When breakdown of CF₃CO* into CF₃* and CO* on an Rh(111) surface carrying a preadsorbed I layer of 4.0 atoms per nm² (simulation cell of 1.01 nm² in the surface plane) is calculated with rev-vdW-DF2 (remark: not checked against measurements), the ΔE_rxn (species adsorbed separately) is -0.91 eV.
We ran optB88-vdW//r²SCAN+rVV10 on the reaction aniline → NHPh* + H* (by N-H scission) on clean Ru(101̄0) surface (lateral cell area: 0.92 nm²) (remark: not checked against measurements; its electronic state is in doubt; r2SCAN+rVV10's magnetism here may be an artefact) and found that its reaction energy from the separated reactants to the adsorbed products, with the surface annealed is -3.17 eV.
We ran optB88-vdW//rev-vdW-DF2 on Ir(CO)₃* + AlH₃Cl* → IrH(CO)₃* + AlH₂Cl* on IrAl(110) (Al/Ir termination) (remark: this method puts whole depositions too far uphill; a bond is so stretched that an adsorbate may be little more than its pieces) and found that its ΔE_rxn (species adsorbed separately) is 0.04 eV.
We ran optB88-vdW//rev-vdW-DF2 on the reaction Mo(NH2)F4* → Mo(NH2)F3* + F* on Mo/N-terminated β-Mo2N(001) (remark: this method puts whole depositions too far uphill) and found that its ΔE_rxn (species adsorbed separately) is -0.29 eV.